gaseous IrF2(OH) (name: difluoro(hydroxo)iridium) was studied in ωB97M-V//ωB97X-D3(BJ), where its Ir-centred 5d character of the orbital holding the additional electron in the structurally relaxed anion equals 76 %, its O-centred 2p character of the orbital holding the additional electron in the structurally relaxed anion equals 21 % and its RMS orbital radius of the additional electron in the relaxed negative ion equals 1.3 angstrom.